Simulation summary

Crystal  Symmetry  Case  Method  Remark  Energy relative to the P-4m2 order [meV/atom]
GaBP2  I2_12_12_1  -  PBE+D3(BJ)  doubtful: it includes the strain energy of another functional's geometry  -52.53
CuPt-ordered GaP0.5As0.5  R3m  -  MACE-MPA-0 (machine-learned potential)  -  1.220
ordered HgS0.75Te0.25  P-4m2  Pmm2 order  SevenNet-l3i5 (machine-learned potential)  -  0.000
ordered In0.5Al0.5Sb  Ima2  -  PET-MAD-S 1.6 (machine-learned potential)  -  2.063